DFT results

Formula & System & Functional & Remark & Result \\
\hline
interstitial O in amorphous In-Ga oxide (In:Ga = 1:1) & - & HSE06 & a learned potential made the glass; not checked against measurements, and a related check on crystals missed & spread (1σ) of the 0/-2 defect transition level over sites 0.18 eV; standard deviation σ of the site-resolved (0/-2) charge-state transition levels referenced to the valence-band maximum 0.19 eV \\
a-Ta$_2$O$_5$ (4.7 OH/nm²) & reaction O-H* + Ru(tmm)(CO)3 → O-Ru(CO)3(tmm·H)* (Ru(tmm)(CO)3 = tricarbonyl(trimethylenemethane)ruthenium) at a full inhibitor layer of (dimethylamino)trimethylsilane (bound by SiMe3(NMe2) + H* → SiC3H9* + C2H7N; 3.9 per nm²), less one molecule per cell,, 1.27 nm² slab cell, gas phase at 10 Pa & transition-state theory on ωB97M-V//r2SCAN+rVV10 & not checked against measurements; one patch of a glass that a learned potential made; the product can fall back, so it assumes a further step that takes 1 s; the slab has a lower form; with estimated vibrations & log10(net TOF / s⁻¹) at 150 °C, without competing reactions -18.7; log10(net TOF / s⁻¹) at 250 °C, without competing reactions -17.8; log10(net TOF / s⁻¹) at 350 °C, without competing reactions -17.2 \\